compound  space group  system  method  remark  result
beta-Ga2O3  C2/m  Be on Ga's site next to F on O's site, charge 0, on the Ga site with 4 O at 1.84 to 1.87 Å and the O site with 3 Ga at 1.84 to 1.94 Å, atom: Be with 3 O at 1.57 to 1.61 Å, part of the defect  r²SCAN ΔSCF  such values missed their lab check, which had only other elements  Be 1s core-level binding energy shift relative to substitutional Be on the Ga site in charge state -1 0.69 eV
InF₃(01-12) facet  -  ligand transfer F* + AlCl2(CH3) → Cl* + AlFCl(CH3), which hands Cl to a top In atom (originally bonded to 6 F), in-plane supercell area: 1.17 nm2  r²SCAN+rVV10  this method missed its lab check on barriers; no saddle was found; the barrier from the intact adsorbed state is unknown; the path is probably at a poor site  ΔE‡ relative to the initial state 0.00 eV; overall barrier height with desorption, max(E_j − E_i) for state j after state i 1.51 eV
metal-ferroelectric-metal stack of (111)-oriented Pca2_1 Hf₀.₅Zr₀.₅O₂ and Pt(111) electrodes at zero bias  -  6 cation planes thick, ordered alloy, fcc Pt strained to fit the film, abrupt single-domain model, polarization counted from cubic fluorite, with Y in place of all the outermost cations and 1/2 O removed for each outermost cation at its top interface, polarized away from the top interface, at the interface that the polarization points away from  r²SCAN+rVV10  not checked against measurements; the film reconstructed here  distance between the film's outermost cation plane and the first electrode plane 2.93 Å; electrode rumpling (first atomic layer) 0.39 Å; QTAIM charge per unit area on the closer half of the electrode -0.58 e/nm²; mean Bader charge q_Bader of the film's outermost O -1.20 e; height of the film's outermost O atom relative to its last cation plane 1.02 Å
baddeleyite-type HfO₂  -  Sc(Hf)–Cuᵢ complex, N↑ − N↓ equivalent to 1 μB at q = +1 and 0 μB at q = 0  DFT-r2SCAN  such values missed their lab check  free-to-bound emission linewidth at 0 K (electron capture in charge state +1) 0.43 eV
bare cubic TaN(100), distorted  -  surface Ta atom (bonded to H and 5 N; 0.6 Å below the adsorbate-free surface's top heavy atom; one of 3 alike) beside reacted SiH3Cl (split into SiH2 (on N and Ta), H (on Ta) and Cl (on Ta)), coverage 0.65 per nm²  RPBE ΔSCF on r²SCAN+rVV10 geometries  its lab check passed, but had no case like this; the thin slab distorts; the surface is metastable, as it has a lower form; the slab is probably too thin, so it may be 0.4 eV off; other products may be lower  Ta 4f7/2 core-level shift with respect to the substrate line -0.32 eV
rutile SnO₂  P4₂/mnm  Sc(Sn), charge +1, spin 1, about C2v symmetry, nucleus: Sn with 6 O at 2.04 to 2.09 Å, 4.81 Å from the atom with the most spin, mean of 4 alike  DD-PBE0 on HSE06 geometries  -  spin density integrated over the atom's Voronoi cell 0.000 electrons
Ru(0001)-(2×2)-O (hcp hollow, 1/4 ML)  -  band of the rock of CH3 bonded to N (mixed with the antisymmetric N-C stretch of CH3 bonded to N; the 3rd highest in wavenumber of 3 such; 2 modes per cell) at the reacting site after the step SiMe3(NMe2) → SiMe3* + NMe2*, slab model with a cell area of 1.0 nm²  r²SCAN+rVV10  the product may have lower forms  contribution of the assigned motion to the band 61 %
OH on Rh(211) at an initial Cp coverage of 1.7 nm⁻²  -  periodic surface cell of 1.78 square nanometres  RPBE//rev-vdW-DF2  the same calculation in rev-vdW-DF2 missed its lab check on clean surfaces; the search may have missed a lower arrangement of the layer  ΔE_form (ref. H₂O(g) and H₂(g)) -0.15 eV